First-principles data

Al1 Au1 Mn2 [Pmmm, #47] (-0.75% biaxial strain in the (001) plane) was studied in PBEsol, where its longest Au bond length in the first coordination shell equals 2.781 angstrom and its lattice strain perpendicular to the (001) planes equals 0.583 %.